Formula	Case	Functional	Remark	Initial-state contribution to the Cl 2p3/2 core-level shift relative to Cl bonded to Al in gas-phase AlCl$_{3}$ [eV]
hydroxylated hexagonal La$_{2}$O$_{3}$(0001) surface at a coverage of 10.0 OH nm⁻²	Cl atom (in AlCl2; bonded to Al; accepting an H bond from O; one of 2 alike) of the adsorbed product of the step O-H* + AlCl3 → O-AlCl2* + HCl, coverage 0.83 per nm²	r2SCAN ΔSCF on r2SCAN+rVV10 geometries	not checked against measurements; one of several forms of this termination; the surface is metastable, as it has a lower form; the product may have lower forms	-2.33